HSE06 predicts that Sb substituting for Ge in GeClBr (Pmn21) (1 in 8) (remark: doubtful) has a theoretical widest band gap in the vicinity of the Fermi level of 0.987 eV. PBEsol+D3(BJ) gives a neutral hydrogen interstitial defect in BPSe₄ (I-4, no. 82) (30-atom cell) a theoretical widest band gap in the vicinity of the Fermi level of 0.520 eV and a theoretical E_LUMO − E_HOMO of 0.104 eV. r2SCAN predicts that bismuth on the tellurium site (next to 3 Sc) in GeSb₂Sc₂Te₇ (P-3m1, no. 164) (1 in 21) (remark: doubtful: the moment doesn't fit the electron count, so bands are partly filled on this k-mesh) has a theoretical widest band gap in the vicinity of the Fermi level of 0.287 eV and a theoretical E_LUMO − E_HOMO of 0.000 eV. DD-PBE0+SOC gives calcium on the strontium site in strontium metasilicate (SrSiO₃) (Pm-3m, no. 221) (1 in 8) a theoretical widest band gap in the vicinity of the Fermi level of 5.848 eV and a theoretical E_LUMO − E_HOMO of 5.848 eV.